DFT results

[r2SCAN+rVV10] pristine am-Al2O3 surface, surface O atom (bonded to 2 Al, and to Al of the adsorbate; level with the adsorbate-free surface's top heavy atom) beside intact adsorbed AlMe3, at a coverage of 0.90/nm² (remark: one small patch, and a learned potential made the glass; at best metastable, as a reacted form is lower): length of the shortest oxygen–aluminum bond = 1.78 Å, largest bonded O–Al distance = 1.83 Å, length of the O-Al bond to the adsorbed species = 1.80 Å